monoclinic palladium tin telluride PdSnTe4 (space group #12) by rev-vdW-DF2 → volume 29.9 Å3/atom
rhombohedral copper aluminum sulfide (CuAlS2) (space group #166) by DFT-r2SCAN → mean electronic dielectric constant ε∞ 6.278, orientationally averaged refractive index in the long-wavelength limit 2.506; vs lab value: CuAlS2 (chalcopyrite, I-42d): refractive index 2.4
tetragonal Pd-Au-Sn compound PdAuSn4 (space group #123) by WC → ΔHf -0.29 eV atom⁻¹
orthorhombic ordered RbIn0.5Ga0.5H2 (space group #38) by r²SCAN+D4 → calculated lowest direct band-gap energy E_dir 1.226 eV
B2NP (space group P3m1), +1.5% biaxial strain in the (11-20) plane by DFT-r2SCAN → E_strained − E_unstrained 6.802 meV per atom, average in-plane stress (σxx + σyy)/2 (tensile > 0) 8.273 GPa
tetragonal Mn-Rh-Al compound MnRh2Al3 (space group #123), under biaxial strain of +1.5% in the (001) plane by LDA (VWN) → net spin moment 0.32 μ_B/atom
In3BP3Sb (space group Amm2) by DFT-r2SCAN → frequency of the lowest Γ-point optical mode (negative values denote imaginary frequencies) 54.65 cm-1, κl,avg (300 K) 19.48 W/(m K), direction-averaged lattice contribution to the thermal conductivity at room temperature with every element isotopically pure 19.62 W/(m K)
Ga2S2Te (space group Cc), +3% uniaxial strain along [100] by PET-MAD-S 1.6 (machine-learned potential) → E_strained − E_unstrained 3.767 meV per atom, uniaxial tensile stress (negative in compression) 1.460 GPa
tetragonal V-Ag-Pd compound V2AgPd5 (space group #139) by DFT-PBEsol (remark: not the ground state) → net spin moment 0.43 μ_B/atom
cubic Mg-Sc-Ni compound MgScNi4 (space group #216) by PBEsol+SOC → calculated band gap 0.00 eV
monoclinic BaIn2TeSe3 (space group #5), under biaxial strain of -2% in the (100) plane by DFT-HSE06 → calculated band gap 2.42 eV
monoclinic potassium lithium titanium selenide K2Li2TiSe4 (space group #12) by PET-OMat-S (machine-learned potential) → bulk modulus B 33 GPa
trigonal tantalum titanium carbide Ta4Ti2C3 (space group #156) by PET-OMAD-S (machine-learned potential) → ΔHf -0.69 eV atom⁻¹
Li2Mg2TlGaO6 (space group C2) by TASK → orientationally averaged effective hole mass (harmonic average) 1.079 m_e
Ba3In4O9 (space group R-3) by r²SCAN+rVV10 → ΔHf -2.31 eV atom⁻¹
rhombohedral lead cadmium selenide PbCdSe2 (space group #166), [0001] axis strained uniaxially by +1% by PET-MAD-S 1.6 (machine-learned potential) → E_strained − E_unstrained 0.464 meV per atom, uniaxial tensile stress (negative in compression) 0.573 GPa
orthorhombic ZrSi2C3 (space group #44) by DFT-PBEsol → G_Hill 58.16 GPa, isotropic Young's modulus in the Voigt–Reuss–Hill (VRH) scheme 158.1 GPa, Voigt-Reuss-Hill Poisson ratio ν_VRH 0.359, longitudinal sound speed in the polycrystalline material 7.916 km s⁻¹, S-wave velocity of the polycrystalline material 3.713 km s⁻¹
tetragonal Ni-Ag-In compound NiAg2In (space group #139), same cell size and shape as AuAg2In by DFT-PBEsol → frequency of the lowest Γ-point optical mode (negative values denote imaginary frequencies) 70.46 cm-1
La2YScO6 (space group P-6m2) by DFT-r2SCAN → static k value 19.9
WMo (space group C2/m) by DFT-r2SCAN → average W-site bond length (14 nearest neighbors) 2.918 angstrom
SiGe (space group P-6m2), +0.5% biaxial strain in the (0001) plane by GFN1-xTB (tight binding) → calculated lowest direct band-gap energy E_dir 1.101 eV
Sr3Cu2Mg2P4 (space group P-3m1) by r²SCAN+SOC → ΔHf -1.04 eV atom⁻¹
monoclinic ordered Cd0.5Zn0.5Se0.5Te0.5 (space group #9) by DFT-PBEsol → frequency of the lowest Γ-point optical mode (negative values denote imaginary frequencies) 44.45 cm-1
tetragonal Pd-Ag compound Pd3Ag (space group #139) by r²SCAN+D3(BJ) (remark: doubtful) → unscreened plasma frequency along c 4.034 eV